Computed values

Within EAM (force field), intermetallic Ta₄Mo₃ in R3̄m is found to have a bulk modulus K of 214 GPa.
Within DFT (PBEsol), Ba2GeNAs in P21/m is found to have a bulk modulus K of 45 GPa.
intermetallic LiTaCoAl in F4̄3m was studied in r2SCAN meta-GGA, where its bulk modulus K equals 165 GPa.
MgCd₂Y₃Au₂Ag in Amm2 was studied in MACE-MPA-0 (machine-learned potential), where its bulk modulus K equals 68 GPa.
Mn₃Cr₃Fe₅Si₅ (manganese chromium iron silicide) in R3m was studied in MACE-MPA-0 (machine-learned potential), where its bulk modulus K equals 179 GPa.
Within SOGGA, Pt₂AgSe₃ (platinum silver selenide) in P3̄m1 is found to have a bulk modulus K of 73 GPa.
Within MACE-MPA-0 (machine-learned potential), Y₅ScAs₃Te₃ in Cm is found to have a bulk modulus K of 67 GPa.
Within DFT (PBEsol), intermetallic WRu₂Al in Fm3̄m is found to have a bulk modulus K of 280 GPa.
Within r2SCAN meta-GGA, Ag₂Al₂SeS₃ in C2 is found to have a bulk modulus K of 67 GPa.
Within MACE-MPA-0 (machine-learned potential), Ba₂Mn₂CoNiP₄ in C222 is found to have a bulk modulus K of 75 GPa.
Within DFT (PBEsol), Ti3Ir2NiIn2Al in Amm2 is found to have a bulk modulus K of 169 GPa.
Within PET-OMAD-S (machine-learned potential), Al₅NAs₃Sb in Cm is found to have a bulk modulus K of 73 GPa.
Ba₂SrO₃ (barium strontium oxide) in Immm was studied in rigid-ion Morse (force field), where its bulk modulus K equals 62 GPa.
Within PET-OMAD-S (machine-learned potential), In4AgAu7Bi2Sb2 in Cm is found to have a bulk modulus K of 84 GPa.
Within DFT (PBEsol), VNi₆Si (vanadium nickel silicide) in P4/mmm is found to have a bulk modulus K of 241 GPa.
Within SevenNet-l3i5+D3(BJ) (machine-learned potential), Sn3S4Se2 in C2/m is found to have a bulk modulus K of 32 GPa.
intermetallic Ni₄Co₈Pd₃Pt in P3m1 was studied in DFT (PBEsol), where its bulk modulus K equals 227 GPa.
Within DFT (PBEsol), TiNb₃C₂P₂ in P3m1 is found to have a bulk modulus K of 232 GPa.
intermetallic Ag₅Sn in Cmmm was studied in MACE-MPA-0 (machine-learned potential), where its bulk modulus K equals 69 GPa.
CdZn₄Te₅ (cadmium zinc telluride) in I4̄ was studied in PET-OMat-S (machine-learned potential), where its bulk modulus K equals 41 GPa.
W₆Si₃C₂N in P2 was studied in r2SCAN meta-GGA, where its bulk modulus K equals 266 GPa.
Within SevenNet-0+D3(BJ) (machine-learned potential), ZrSn₄S₂Se₈ in Cm is found to have a bulk modulus K of 31 GPa.
Within Stillinger-Weber (force field), Cd₄ZnS₄Te in R3m is found to have a bulk modulus K of 68 GPa.
BaCaAg₂As₂ (barium calcium silver arsenide) in P3̄m1 was studied in PBEsol+D3(BJ), where its bulk modulus K equals 64 GPa.